Computed values

compound, symmetry, system, functional, remark, hole conductivity effective mass (directional harmonic mean) [m₀]
RbCdF3, Pm-3m, -, r2SCAN meta-GGA, doubtful, 1.018
PbZrO₃, P4mm, under biaxial strain of +3.6% in the (100) plane, GGA-PBE, doubtful, 0.599